DFT results

Langmuir–Hinshelwood step N2H4* + Cl* → NH2NH* + HCl* on the (111) surface of Ir precovered with 7.8 Cl per nm², 1.03 nm² cell by harmonic transition-state theory on RPBE//rev-vdW-DF2 (remark: the layer rearranges into a higher form than its reference, and a lower one may exist; the barrier may be too high, as the path starts above the reactants' lowest state; the search may have missed a lower arrangement of the layer) => log10 of the forward rate constant in s⁻¹ (200 °C, per site at unit coverages) 7.7, log10 of the forward rate constant in s⁻¹ (300 °C, per site at unit coverages) 8.8, log10 of the forward rate constant in s⁻¹ (400 °C, per site at unit coverages) 9.6